| Crystal | System | Theory | Remark | Result |
|---|---|---|---|---|
| In-Ga-Zn oxide (amorphous, 4:1:1 metal atomic ratio) | O atom (bonded to 3 In and 1 Zn at 1.95 to 2.25 Å), quenched structure 5, no defects | LAK on r2SCAN geometries | such values missed their lab check; a learned potential made the glass | ¹⁷O quadrupole coupling C_Q (eQV_zz/h) 4.34 MHz |
| amorphous In-Ga oxide (In:Ga = 2:1) | O atom (bonded to 3 In and 1 Ga; 3.90 Å from the defect) at interstitial H (charge -1; as a hydroxyl; nearest metals In at 2.6 Å, In at 2.6 Å, In at 2.8 Å, In at 2.9 Å and In at 3.3 Å) | HSE06 on r2SCAN geometries | such values missed their lab check; a learned potential made the glass; metals trap two of the electrons, and in HSE06 such forms are almost never as stable as charge +1 | ¹⁷O quadrupole coupling C_Q (eQV_zz/h) -1.03 MHz |
| amorphous oxide of In and Zn in the atomic ratio 1:2 | O atom (bonded to 2 In and 2 Zn; 3.92 Å from the defect) at an O vacancy (charge 0; the missing O was bonded to 5 Zn; nearest metals Zn at 1.7 Å, Zn at 1.8 Å, Zn at 2.0 Å, Zn at 2.1 Å and Zn at 2.5 Å) | LAK on r2SCAN geometries | such values missed their lab check; a learned potential made the glass; it may ionize in a larger cell; the sign means little, as η is near 1 | ¹⁷O quadrupole coupling C_Q (eQV_zz/h) -0.66 MHz |
| amorphous oxide of Ga and Zn in the atomic ratio 2:1 | O atom (bonded to 2 Ga and 2 Zn; 3.84 Å from the defect) at interstitial H (charge -1; as H on metal; nearest metals Ga at 1.6 Å, Zn at 2.5 Å, Zn at 3.0 Å, Zn at 3.1 Å and Zn at 3.2 Å) | LAK on r2SCAN geometries | such values missed their lab check; a learned potential made the glass; usually not the lowest form at this charge | ¹⁷O quadrupole coupling C_Q (eQV_zz/h) 3.93 MHz |
| In-Ga-Zn oxide (amorphous, 3:1:1 metal atomic ratio) | O atom (bonded to 2 In and 2 Zn; to 2 In and 1 Zn without the defect; 2.63 Å from the defect) at an O vacancy holding one H (charge -1; as H on metal; the missing O was bonded to 2 In and 2 Zn; nearest metals Zn at 1.7 Å, In at 2.2 Å, Zn at 2.3 Å, In at 2.6 Å and Zn at 3.7 Å) | r2SCAN | such values missed their lab check; a learned potential made the glass; it may ionize in a larger cell; metals trap two of the electrons, and in HSE06 such forms are almost never as stable as charge +1 | ¹⁷O quadrupole coupling C_Q (eQV_zz/h) 2.73 MHz; ηQ 0.20 |
| In-Ga-Zn oxide (amorphous, 2:3:1 metal atomic ratio) | O atom (bonded to 2 In and 1 Ga at 1.86 to 2.15 Å), quenched structure 6, no defects | LAK on r2SCAN geometries | such values missed their lab check; a learned potential made the glass | ¹⁷O quadrupole coupling C_Q (eQV_zz/h) 4.33 MHz |
| amorphous oxide of Ga and Zn in the atomic ratio 1:2 | O atom (neighbours Zn at 1.90 Å (which has 4 O), Zn at 1.96 Å (4 O), Zn at 2.01 Å (3 O), Zn at 2.06 Å (5 O); 3.57 Å from the defect) at an O vacancy holding one H (charge -1; as H on metal; the missing O was bonded to 1 Ga and 3 Zn; nearest metals Zn at 1.8 Å, Zn at 1.9 Å, Zn at 1.9 Å, Ga at 2.3 Å and Zn at 3.2 Å) | LAK on r2SCAN geometries | such values missed their lab check; a learned potential made the glass; metals trap two of the electrons, and in HSE06 such forms are almost never as stable as charge +1 | ¹⁷O quadrupole coupling C_Q (eQV_zz/h) -1.60 MHz; ηQ 0.66 |
| In-Ga-Zn oxide (amorphous, 4:2:3 metal atomic ratio) | O atom (bonded to 2 In and 1 Ga; 4.00 Å from the defect) at an O vacancy holding one H (charge -1; as H on metal; the missing O was bonded to 1 In, 1 Ga and 2 Zn; nearest metals Zn at 1.6 Å, Ga at 1.7 Å, Zn at 2.0 Å, In at 2.6 Å and Zn at 3.2 Å) | HSE06 on r2SCAN geometries | such values missed their lab check; a learned potential made the glass; it may ionize in a larger cell; metals trap two of the electrons, and in HSE06 such forms are almost never as stable as charge +1 | ¹⁷O quadrupole coupling C_Q (eQV_zz/h) 5.07 MHz |